1. LuRhIn5 (P4/mmm): DFT-r2SCAN intensity reflection coefficient at 450 nm 60 %, intensity reflection coefficient at 550 nm 58 %, intensity reflection coefficient at 633 nm 59 %, intensity reflection coefficient at 650 nm 59 %
2. Cu2Au4GaSb (R-3m): DFT-r2SCAN density of states at the Fermi level 0.30 per eV per atom
3. Li3ZnNb4O12 (P1): DFT-r2SCAN Zn 3d electron count per atom (filled states) 9.9, zinc 3d band centre (filled states only, Fermi level at zero) -7.87 eV, Nb 4d electron count per atom (filled states) 2.6, niobium 4d band centre (filled states only, Fermi level at zero) -6.85 eV, O 2p electron count per atom (filled states) 5.0, oxygen 2p band centre (filled states only, Fermi level at zero) -5.72 eV
4. GeRuSe (Pmn2_1): DFT-r2SCAN calculated electronic band gap 0.7 eV